{"compound": "HfRuI4Br2", "space_group": "C2/m, #12", "method": "HSE06+D3", "mean distance from I to its 2 nearest neighbours [Å]": 2.765, "mean distance from Br to its 2 nearest neighbours [Å]": 2.567}
{"compound": "CaIr2As2", "space_group": "I4/mmm", "system": "on the lattice of SrIr2As2", "method": "r²SCAN", "computed band gap [eV]": 0.00}
{"compound": "LaAsO3", "space_group": "R3m", "method": "GGA-PBEsol", "bulk modulus [GPa]": 52}
{"compound": "Sc2CoGa intermetallic", "space_group": "P4/mmm, #123", "method": "HSE", "computed band gap [eV]": 0.00}
{"compound": "Zn3GaAlS6 (zinc gallium aluminum sulfide)", "space_group": "R3m, #160", "method": "GGA-PBEsol", "formation energy [eV/atom]": -0.80}
{"compound": "SrCoO6I", "space_group": "P312", "method": "rMGGAC", "remark": "doubtful", "hole mass (harmonic mean over directions) [m_e]": 5.282}
{"compound": "Mg4IrCu intermetallic", "space_group": "I422, #97", "system": "at a pressure of 5 GPa", "method": "GGA-PBEsol", "remark": "without LO-TO splitting", "highest zone-center phonon [cm-1]": 328}
{"compound": "Y2Si2CN6", "space_group": "Immm, #71", "method": "vdW-DF-C09", "remark": "doubtful: the cell and its end members may not have kept one structure", "energy of mixing from Y2C3N6 and Y2Si3N6 in the C2/m structure [meV/atom]": 281.2}
{"compound": "NbRu3 intermetallic", "space_group": "I4/mmm, #139", "method": "optB88-vdW", "formation energy [eV/atom]": -0.08}
{"compound": "RbLiZnTe2", "space_group": "P3m1", "method": "GGA-PBEsol", "bulk modulus [GPa]": 26}
{"compound": "GaAl3N2As2", "space_group": "P3m1, #156", "system": "fixed GaAl3N2P2 cell", "method": "r²SCAN", "mean distance to the nearest neighbour [Å]": 2.061, "mean distance from the As site to its 4 nearest neighbours [Å]": 2.316}
{"compound": "Mg2TeS", "space_group": "Cm, #8", "method": "LDA", "volume [Å³/atom]": 25.7}
{"compound": "Ga2PSb", "space_group": "P-4m2, #115", "method": "GGA-PBEsol", "remark": "doubtful: the gap is so narrow that the bands may be crossed or inverted", "computed band gap [eV]": 0.10}
{"compound": "PdRh2Al3 intermetallic", "space_group": "P-3m1, #164", "method": "PET-OMAD-S (machine-learned potential)", "volume [Å³/atom]": 13.4}
{"compound": "Sc2AuAl3 intermetallic", "space_group": "Pmm2, #25", "method": "r²SCAN", "density [g/cm³]": 5.531, "mean distance to the nearest neighbour [Å]": 2.710, "lattice constant a [Å]": 3.231, "lattice constant b [Å]": 4.450, "lattice constant c [Å]": 7.680, "mean distance from the Au site to its 3 nearest neighbours [Å]": 2.552}
{"compound": "Sc2InN3 (scandium indium nitride)", "space_group": "I4/mmm, #139", "system": "at a pressure of 10 GPa", "method": "GGA-PBEsol", "lowest optical phonon at the zone centre (negative if imaginary) [cm⁻¹]": 137.5, "mean lattice thermal conductivity at 300 K [W/(m K)]": 24.04, "lattice thermal conductivity across the c axis at 300 K [W/(m K)]": 27.66, "mean lattice thermal conductivity at 300 K with a single isotope of each element [W/(m K)]": 24.07}